{"formula": "elementary step RhCl3* → RhCl2* + Cl* on C2H5-covered Rh(111) with 5.0 preadsorbed C2H5 per nm²", "case": "simulation cell of 1.01 nm² in the surface plane", "xc": "r2SCAN+rVV10//rev-vdW-DF2", "remark": "the same calculation in rev-vdW-DF2 missed its lab check on clean surfaces' barriers; an adsorbed state may be short-lived; it may split as it lands; no saddle, and the path may rise further; the slab's lower magnetic state isn't used", "energy of the proposed path's top above the adsorbed reactant [eV]": 0.21}
{"formula": "initially clean VN(100) with 3.0 nm⁻² of N replaced, each by 3 Cl", "case": "lateral cell area of 0.67 nm²", "xc": "r2SCAN+rVV10", "remark": "a rebuilt layer, which a real surface needn't reach; its electronic state is in doubt", "mean Bader charge before the modification (surface V bonded to 1 Cl of the added atoms) [e]": 1.69, "mean Bader charge after the modification (surface V bonded to 1 Cl of the added atoms) [e]": 1.65, "mean length of the intact back bonds to N before the modification (surface V bonded to 1 Cl of the added atoms) [Å]": 2.039, "mean length of the intact back bonds to N after the modification (surface V bonded to 1 Cl of the added atoms) [Å]": 2.017}
{"formula": "dissociation of MoF6* into MoF5* and F* on the Si-terminated (112) surface of tetragonal MoSi2 precovered with 14.5 F atoms/nm²", "case": "simulation cell of 1.24 nm² in the surface plane", "xc": "rev-vdW-DF2", "remark": "this method missed its lab check on clean surfaces' barriers; the layer has a lower arrangement that the search missed; the surface itself rearranges; counts from the reactant's rearranged layer; the top may be too high, as its layer is in a higher form than the reactant's; may include a further rebuilding of the surface; no saddle was found on the path; it binds differently on the clean surface; the clean surface's value is doubtful", "energy of the proposed path's top less that on the clean surface, both relative to the gas [eV]": 1.81}
{"formula": "C diffusion along the Σ13 (510)[001] symmetric tilt grain boundary in fcc Cu", "xc": "RPBE", "remark": "the same calculation in r2SCAN missed its lab check", "segregation energy from its most stable site in bulk Cu (negative if bound) [eV]": -0.75}
{"formula": "interstitial O at the interfaces of SiO2 on both polar surfaces of Al0.25Ga0.75N", "case": "5.7 Å into the amorphous SiO2 from interface 2, the N face, (000-1), of Al0.25Ga0.75N against SiO2, bonded to 1 O + 1 Si at charge +1, bonded to 1 Ga + 1 Si at charge -2, Fermi level at the VBM of Al0.25Ga0.75N, against O2 molecules", "xc": "HISS", "remark": "one site in one model; not checked against measurements", "formation energy (charge +1) [eV]": 0.66, "formation energy (charge 0) [eV]": 1.41}
{"formula": "Ru(CO)4 on Ru/Si-terminated CsCl-type RuSi(110) precovered with 4.1 I atoms per square nanometre", "case": "simulation cell of 0.97 nm² in the surface plane", "xc": "optB88-vdW//rev-vdW-DF2", "remark": "the same calculation in rev-vdW-DF2 missed its lab check on clean surfaces", "adsorption energy (negative if bound) [eV]": -2.35}
{"formula": "Si(111), with one H on each top Si atom", "case": "gain peak (mostly the symmetric C-H stretch of CH3 bonded to Si) in the infrared difference spectrum (after less before, reacting groups only, field normal to the surface, 20 cm-1 line width) of the step Si-H* + SiMe3(NMe2) → Si-SiMe3* + HNMe2, 1.2 nm² cell", "xc": "r2SCAN+rVV10", "remark": "not checked against measurements; the product may have lower forms", "infrared intensity gained (per cell, as that of one line of the same height) [km/mol]": 11}
{"formula": "reaction AlH3(N(CH3)3)* → AlH3* + N(CH3)3* on Al-terminated RuAl(100) precovered with 22.3 Ru per nm²", "case": "simulation cell of 1.07 nm² in the surface plane", "xc": "r2SCAN+rVV10//rev-vdW-DF2", "remark": "the same calculation in rev-vdW-DF2 missed its lab check on clean surfaces' barriers; a bond is so stretched that an adsorbate may be little more than its pieces; the program warned about an electronic state; a pose with a barely broken bond is lower; an adsorbed state may be short-lived; it may split as it lands; the layer has a lower arrangement that the search missed; the layer is metastable", "activation barrier from the adsorbed reactant [eV]": 1.75}
{"formula": "pristine Ni(111)", "case": "ordered monolayer of the phosphonic acid C18H39O3P (R-PO(OH)2 → RPO3* + H2, R = octadecyl), 3.85 × 10¹⁴ molecules/cm², 1 per cell", "xc": "optB88-vdW on rev-vdW-DF2 geometries", "remark": "this kind of calculation missed its lab check; such changes were mostly too negative; noisy by about 0.05 eV", "change in work function on coating [eV]": -0.65}
{"formula": "oxygen vacancy near the a-ZrO2/a-Al2O3 interface", "case": "5.4 Å into the amorphous ZrO2 from interface 1, total charge 0, reaction: the O vacancy + H2 → 2 H on its cations", "xc": "r2SCAN", "remark": "one path at one site in one model; the start was held apart, and is no minimum; the H2 is bound to the site; not checked against measurements", "reaction energy (final less initial state) [eV]": -1.61}
{"formula": "amorphous In-Ga-Zn oxide (In:Ga:Zn = 3:2:1)", "case": "Zn atom (bonded to 5 O at 1.92 to 2.32 Å), defect-free, quenched sample 4", "xc": "r2SCAN", "remark": "such values missed their lab check; a learned potential made the glass", "quadrupole coupling C_Q of ⁶⁷Zn [MHz]": -11.2, "field-gradient asymmetry η": 0.82}
{"formula": "monoclinic ZrO2", "sg": "P21/c", "case": "Sc on Zr's site next to a vacancy of O, charge +2, spin 1/2, on the O site with 3 Zr at a mean 2.09 Å, about C1 symmetry, nucleus: Zr with 6 O at 2.03 to 2.26 Å, 3.61 Å from the atom with the most spin", "xc": "HSE06", "remark": "the isotropic part is numerically unsure by about 3 MHz; the isotropic part lacks core polarization", "principal ⁹¹Zr hyperfine value (smallest in size) [MHz]": 0.98, "principal ⁹¹Zr hyperfine value (middle in size) [MHz]": 1.72, "principal ⁹¹Zr hyperfine value (largest in size) [MHz]": 1.97}